Compound	Space group	Case	Method	Mean transverse strain [%]
Y5C	R-3m	+2.4% uniaxial strain along [1-100]	r²SCAN	-0.555
ordered Si0.5Sn0.5	P-3m1	+1% [11-20] uniaxial strain	HSE06	-0.200
Hf2Ge	I4/mcm	+1.5% uniaxial strain along [110]	r²SCAN	-0.352
Ga2AlN2P	P63mc	-4.5% [1-100] uniaxial strain	r²SCAN+rVV10	1.184
B6PBi3Sb2	P3m1	+1.6% uniaxial strain along [1-100]	r²SCAN	-0.264
Bi2SbTe3	P-3m1	-3% [0001] uniaxial strain	r²SCAN+D3(BJ)	0.748
Cd3ZnS3Te	P3m1	+1% uniaxial strain along [11-20]	r²SCAN	-0.339
TiPt8	I4/mmm	+1% [001] uniaxial strain	r²SCAN	-0.391
Al6Si5	R-3c	-1% [0001] uniaxial strain	HSE06	0.232
FeB	Cmcm	+1.5% [010] uniaxial strain	PBEsol	-0.426
Ta5Nb4	I4/mmm	-3% [001] uniaxial strain	r²SCAN	1.139
ε-TeI4	-	+2.25% [001] uniaxial strain	r²SCAN+D3(BJ)	-0.529
RbIBr2	R-3m	+1.2% [0001] uniaxial strain	HSE06	-0.622
Fe2Co5Ni	I4/mmm	-1% [001] uniaxial strain	PBEsol	0.400
NbWMoS6	P3m1	-3% [11-20] uniaxial strain	r²SCAN+D3(BJ)	0.644
KNiO6I	P312	+1.2% [0001] uniaxial strain	HSE06	-0.092
Co2Cu5Al	R-3m	+1.5% [0001] uniaxial strain	PBEsol	-0.322
Cs4RbCuSb2	R-3m	-1% [1-100] uniaxial strain	HSE06	0.539
PbSn2S3	P-3m1	-2.25% [1-100] uniaxial strain	r²SCAN	0.701
Fe3Sn2	R-3m	+3% [0001] uniaxial strain	PBEsol	-0.474
VNi	P4/mmm	+0.5% [001] uniaxial strain	r²SCAN	-0.148
CsBe4As3	P4/mmm	+1.5% uniaxial strain along [001]	HSE06	-0.208
RuZrNbN2	R3m	-2% [0001] uniaxial strain	r²SCAN	0.516
Hf4ScGaN2	P-6m2	-1% uniaxial strain along [1-100]	r²SCAN	0.240